DFT results

| formula | space group | method | remark | mixing enthalpy with respect to Cmmm V5In and Cmmm V5Ga [meV atom⁻¹] |
|---|---|---|---|---|
| V10InGa | C2/m | DFT-LDA | doubtful: it includes the strain energy of another functional's geometry | 10.18 |